First-principles data

## (111)-oriented L12 YTl$_{3}$ surface, 10.8 Å film
sX-LDA results
computed VBM–CBM gap: 0.00 eV
observed: bulk YTl3 (L1_2, Pm-3m): band gap 0 eV (a metal, no gap)

## (10$\bar{1}$0)-oriented hexagonal Ni$_{3}$In surface, 13.7 Å film
PBEsol results
DOS within ~0.2 eV of E$_{F}$: 1.090 states/eV per atom
spin polarisation of the electronic states near the Fermi level: -39.48 %
largest local magnetic moment (spin contribution): 0.373 Bohr magnetons